1. an O vacancy holding one H in amorphous In2O3 (in cells of 150 atoms), charge 0, with H bonded to In at 2.00 Å, In at 2.03 Å, and 2.63 Å from the nearest O: r²SCAN (remark: a learned potential made the glass) Bader charge of H -0.50 e